Computed values

Compound; Symmetry; expt.; Method; Result
Gd3O3N; R3m; -; DFT-r2SCAN; "density 8.62 g/cm³; energy above competing phases 54 meV/atom; cohesive energy 6.74 eV/atom"
ErNiO3; P21/c; -; r²SCAN+U; "density 8.78 g/cm³; energy above competing phases -21 meV/atom"
vanadium molybdenum iron silicide (V2Mo2Fe2Si5); No. 72; -; DFT-PBEsol; "density 6.67 g/cm³; energy above competing phases 75 meV/atom; states at Fermi level 0.74 per eV per atom"
wilkmanite (Ni3Se4); No. 12; density 6.88 g/cm³ (wilkmanite); r²SCAN+rVV10; "density 6.99 g/cm³; energy above competing phases 33 meV/atom; cohesive energy 3.99 eV/atom; states at Fermi level 0.42 per eV per atom"
TlPb6Bi3; R-3m; -; r²SCAN+rVV10; "density 11.25 g/cm³; energy above competing phases 63 meV/atom; cohesive energy 2.81 eV/atom; states at Fermi level 0.49 per eV per atom"
Al4ZnAs4S; No. 160; -; DFT-r2SCAN; "density 3.76 g/cm³; energy above competing phases 6 meV/atom; cohesive energy 3.72 eV/atom"
MgCd3Te8; R-3; -; r²SCAN+rVV10; "density 6.30 g/cm³; energy above competing phases 31 meV/atom; cohesive energy 2.54 eV/atom"
Li-Co-Ga compound LiCo2Ga3; No. 164; -; DFT-r2SCAN; "density 7.71 g/cm³; energy above competing phases 58 meV/atom; cohesive energy 3.45 eV/atom; states at Fermi level 0.49 per eV per atom"
sodium tantalum hydride (Na2TaH6); No. 189; -; DFT-r2SCAN; "density 4.62 g/cm³; energy above competing phases -16 meV/atom; cohesive energy 2.91 eV/atom; states at Fermi level 0.26 per eV per atom"
lithium nickel rhodium hydride (Li2Ni6RhH9); No. 162; -; DFT-r2SCAN; "density 6.71 g/cm³; energy above competing phases 51 meV/atom; cohesive energy 3.34 eV/atom; states at Fermi level 0.25 per eV per atom"
LiZnTiWO6; R3; -; r²SCAN+rVV10; "density 6.49 g/cm³; cohesive energy 5.84 eV/atom; states at Fermi level 0.266 per eV per atom"
CsRbInSb2; Pnma; -; r²SCAN+rVV10; "density 4.46 g/cm³; energy above competing phases 38 meV/atom; cohesive energy 2.49 eV/atom"
cesium cobalt oxide (CsCoO2); No. 122; -; r²SCAN+U; "density 5.20 g/cm³; energy above competing phases 26 meV/atom"
CuThPSe; No. 156; -; DFT-r2SCAN; "density 7.22 g/cm³; energy above competing phases 107 meV/atom; cohesive energy 5.16 eV/atom"
holmium rhodium germanide (HoRhGe2); No. 71; -; DFT-r2SCAN; "density 9.24 g/cm³; energy above competing phases -13 meV/atom; states at Fermi level 0.25 per eV per atom"
Tl2Mo4O13; R3; -; r²SCAN+U; density 5.21 g/cm³
sodium copper hafnium oxide (NaCu3Hf2O6); No. 193; -; r²SCAN+U; "density 6.77 g/cm³; energy above competing phases 30 meV/atom"
Ni2Ba3Ge2H3F; No. 44; -; DFT-r2SCAN; "density 5.21 g/cm³; energy above competing phases 37 meV/atom; cohesive energy 3.86 eV/atom; states at Fermi level 0.21 per eV per atom"
Re-Os-Pt compound Re8OsPt; No. 6; -; DFT-r2SCAN; "density 21.32 g/cm³; energy above competing phases 36 meV/atom; cohesive energy 7.51 eV/atom; states at Fermi level 0.73 per eV per atom"
TiTaNb4Sn2; P-4m2; -; DFT-r2SCAN; "density 9.39 g/cm³; energy above competing phases 29 meV/atom; cohesive energy 5.82 eV/atom; states at Fermi level 0.98 per eV per atom"
Au2BeSiSe4; No. 82; -; DFT-r2SCAN; "density 7.04 g/cm³; energy above competing phases 153 meV/atom; cohesive energy 3.49 eV/atom"
barium titanium tantalum oxide (Ba2TiTaO6); No. 225; -; DFT-PBEsol; "density 7.63 g/cm³; energy above competing phases -7 meV/atom; states at Fermi level 0.22 per eV per atom"
niobium vanadium silicide (NbV5Si2); No. 115; -; DFT-r2SCAN; "density 6.23 g/cm³; cohesive energy 5.35 eV/atom; states at Fermi level 1.064 per eV per atom"
Mg2Mo3O8; R3m; -; DFT-r2SCAN; "density 5.23 g/cm³; energy above competing phases 94 meV/atom; cohesive energy 5.65 eV/atom"
V-Ir-Pt compound V3Ir2Pt; No. 123; -; DFT-r2SCAN; "density 14.65 g/cm³; energy above competing phases 46 meV/atom; cohesive energy 6.24 eV/atom; states at Fermi level 0.93 per eV per atom"
rhenium iridium silicide (ReIrSi2); No. 4; -; DFT-r2SCAN; "density 13.17 g/cm³; energy above competing phases 105 meV/atom; cohesive energy 6.43 eV/atom; states at Fermi level 0.09 per eV per atom"
Ag6GeSi2O9; No. 19; -; DFT-r2SCAN; "density 6.23 g/cm³; energy above competing phases 33 meV/atom; cohesive energy 4.47 eV/atom"
LiB4; Immm; -; DFT-r2SCAN; "density 2.37 g/cm³; energy above competing phases 549 meV/atom; cohesive energy 4.95 eV/atom; states at Fermi level 0.19 per eV per atom"
Al15Si3P11; No. 25; -; DFT-r2SCAN; "density 2.30 g/cm³; energy above competing phases 73 meV/atom; cohesive energy 4.12 eV/atom; states at Fermi level 0.10 per eV per atom"
titanium molybdenum carbide (Ti3Mo4C7); No. 146; -; DFT-r2SCAN; "density 7.12 g/cm³; energy above competing phases 149 meV/atom; cohesive energy 6.84 eV/atom; states at Fermi level 0.43 per eV per atom"
zirconium nitride (ZrN2); No. 140; -; DFT-r2SCAN; "density 6.57 g/cm³; energy above competing phases 456 meV/atom; cohesive energy 6.03 eV/atom; states at Fermi level 0.13 per eV per atom"
Ti-W-Al compound Ti2WAl; No. 123; -; DFT-r2SCAN; "density 7.90 g/cm³; energy above competing phases -18 meV/atom; cohesive energy 5.53 eV/atom; states at Fermi level 0.53 per eV per atom"